orthorhombic strontium hafnium oxide Sr₂HfO₄ in Pbam by r²SCAN+SOC -> r2SCAN gap with the coupling 3.96 eV